Calculated properties

r2SCAN gives NiMn₃Te₄ (C2/m, No. 12) a total magnetic moment per atom of 0.38 μB per atom.
SevenNet-0 (machine-learned potential) predicts that Ga₂PSb (P4̄m2, No. 115) (P-4m2 order with 50% unlike pairs) has an E_form of -0.23 eV/atom.